Simulation summary

ZnO in P3m1 was studied in r2SCAN meta-GGA, where its lattice constant a equals 3.225 Å, its lattice constant c equals 13.10 Å, its density equals 5.726 g/cm³ and its mean distance to the nearest neighbour equals 1.971 Å. As measured, ZnO (P63mc) has a density of 5.6 g/cm³ (pigment).

Within DFT (PBEsol), cubic manganese nickel sulfide MnNi3S4 in P-43m (-0.75% biaxial strain in the (110) plane) is found to have a density of states within about 0.2 eV of the Fermi level of 0.530 states/eV per atom, an energy relative to the unstrained cell of 0.714 meV/atom and a mean in-plane stress, positive in tension of -0.923 GPa.